Compound, Space group, Case, Method, Remark, Result
monoclinic zirconium oxide, "P21/c, No. 14", "complex of an Y atom occupying a Zr lattice site and a Ta atom occupying a Zr lattice site (YZr–TaZr), charge -1, spin 1/2, about C1 symmetry, nucleus: Zr with 7 O at 2.05 to 2.28 Å, 3.43 Å from the atom with the most spin", r2SCAN on HSE06 geometries, not checked against measurements, quadrupolar coupling constant of ⁹¹Zr -23.0 MHz
HfZrO4 (hafnium zirconate), "Pc, No. 7", "complex of a C atom occupying an O lattice site and an Al atom occupying a Hf lattice site (CO–AlHf), polar orthorhombic phase, Hf and Zr in alternate (001) planes, charge 0, spin 1/2, on the O site with 2 Hf and 1 Zr at a mean 2.11 Å, about C1 symmetry, nucleus: Zr with 7 O at 2.09 to 2.26 Å, 3.15 Å from the atom with the most spin", r2SCAN on HSE06 geometries, -, quadrupolar coupling constant of ⁹¹Zr -36.9 MHz; Voronoi atomic spin population ρ 0.010 electrons